Calculated properties

We ran DFT-r2SCAN on CaRu2O6 [No. 62] and found that its nearest neighbours (Ru–O) is 1.90 Å and its nearest neighbours (Ca–O) is 2.37 Å.
We ran DFT-r2SCAN on Ba3CaZn3 [No. 63] and found that its field gradient Vzz (Ca) is 3.51 ×10²¹ V/m², its field gradient's asymmetry (Ca) is 0.44, its quadrupole coupling size (Ca) is 3.46 MHz and its highest NQR line (Ca) is 0.727 MHz.
We ran DFT-r2SCAN on Ti3Pd5 [No. 72] and found that its mean interband ε2 from 800 to 2500 nm is 33.
When Ca2Ir4Ga3Sn [P-4m2] is calculated with DFT-r2SCAN (remark: metallic, and in good metals electrons carry most of the heat), the bulk over shear modulus is 4.04, the longitudinal sound speed is 4.05 km/s, the transverse sound speed is 1.75 km/s, the mean sound speed is 1.97 km/s, the Debye temperature is 220 K and the minimum lattice thermal conductivity is 0.59 W/(m K).
We ran DFT-r2SCAN on Ca2Pd2P [No. 71] and found that its energy of formation is -0.89 eV/atom.
When CsGeSb [No. 156] is calculated with r2SCAN+rVV10, the distance to the next valence band is 1.12 eV.
We ran DFT-r2SCAN on DyZn12 [No. 139] and found that its states at the Fermi level per eV per atom of its element (Dy 5d) is 0.51 and its states at the Fermi level per eV per atom of its element (Zn 3d) is 0.005.
When AuGeSi [No. 38] is calculated with DFT-r2SCAN, the interband ε2 (3 eV) is 15 and the interband ε2 (5 eV) is 9.3.
When Cr3AlC2 [P63/mmc] is calculated with DFT-r2SCAN, the permittivity at 633 nm (ε1) is 2.8 and the permittivity at 633 nm (ε2) is 16.
We ran r2SCAN+U on SrNiTi(PO4)3 [No. 146] and found that its energy of formation is -2.60 eV/atom.
We ran r2SCAN shifted to the HSE06 gap on CuPdTeO6 [No. 15] and found that its refractive index at 589 nm (along c) is 2.45, its refractive index at 589 nm (perpendicular to the bc plane) is 2.63 and its refractive index at 589 nm (along b) is 2.65.
We ran r2SCAN+U on orthorhombic yttrium orthoferrite and found that its field gradient Vzz (Y) is -7.85 ×10²¹ V/m², its field gradient's asymmetry (Y) is 0.45, its field gradient Vzz (Fe) is 1.40 ×10²¹ V/m² and its field gradient's asymmetry (Fe) is 0.76.
When LaMg2MnH8 [P-3m1] is calculated with DFT-r2SCAN, the distance to the next valence band is 0.05 eV.
When C18H22N2O6 [No. 5] is calculated with r2SCAN+rVV10, the electrons per atom (filled shells, C 2p) is 2.7, the band centre from the valence band top (filled shells, C 2p) is -5.65 eV, the electrons per atom (filled shells, H 1s) is 0.7, the band centre from the valence band top (filled shells, H 1s) is -5.70 eV, the electrons per atom (filled shells, O 2p) is 4.4 and the band centre from the valence band top (filled shells, O 2p) is -4.12 eV.
When IrSiSe [No. 14] is calculated with DFT-r2SCAN, the elastic constant (C46) is -24.0 GPa.
We ran DFT-r2SCAN on CdSiTeO6 [No. 163] and found that its hole mass (in the ab plane) is 4.7 m_e and its hole mass (along c) is 3.1 m_e.